PBEsol predicts that orthorhombic HfWC₂ in Pmm2, No. 25 has a density of states within about 0.2 eV of the Fermi level of 0.732 states/eV per atom and a mean Fermi velocity of 3.026 10⁵ m/s. HSEsol gives cubic ordered Mg₀.₇₅Zn₀.₂₅O in Pm3̄m, No. 221 a calculated band gap of 3.86 eV. HSE06@PBE predicts that SrAlS2F in P4/mmm has a calculated smallest direct gap of 1.820 eV. r²SCAN gives tetragonal GaH₂F in P4/mmm, No. 123 a density of states within about 0.2 eV of the Fermi level of 0.052 states/eV per atom. PBEsol gives GeSi3O8 in Immm (+0.75% biaxial strain in the (001) plane) an energy relative to the unstrained cell of 2.038 meV/atom and a mean in-plane stress, positive in tension of 5.766 GPa. LDA gives tetragonal MgSnSTe in P4/mmm, No. 123 (under 1.5 GPa pressure) (remark: doubtful) a density of states within about 0.2 eV of the Fermi level of 0.123 states/eV per atom. PBEsol predicts that MgZnO2 in Pmc21 (+1.5% shear strain between [001] and [100]) has an energy relative to the unstrained cell of 0.356 meV/atom and a shear stress of 0.638 GPa. r²SCAN gives monoclinic Pd₇Ga₃ in C2/m, No. 12 ((001) in-plane biaxial strain of -1%) a longest distance from Ga to its first shell of neighbours of 2.987 Å and a strain normal to the (001) plane of 1.227 %.